DFT results

Al(CH3)2 adsorbed on Al-terminated γ-TiAl(110) was studied in rev-vdW-DF2 (remark: this method missed its lab check; some starts fell apart, so it may be short-lived), where its formation energy referenced to solid Al and gas-phase CH4 and H2 equals 0.55 eV. Within RPBE//rev-vdW-DF2, the reaction COH* → OH* + C* on Mo(111) is found to have a barrier height from the adsorbed reactant to the transition state of 0.28 eV.